First-principles data

formula  space group  system  method  remark  length of the most stretched Cd–Te bond at 45% tensile strain [angstrom]  length of the most stretched Cd–Te bond at 48% tensile strain [angstrom]  length of the most stretched Cd–Te bond at 51% tensile strain [angstrom]  length of the most stretched Cd–Te bond at 54% tensile strain [angstrom]  length of the most stretched Cd–Te bond at 57% tensile strain [angstrom]
CdTe  F4̄3m, No. 216  uniaxial strain εzz, z ⊥ (100), εxx = εyy = εxy = 0  DFT (r2SCAN)  past the first instability in r2SCAN  3.319  3.354  3.390  3.426  3.462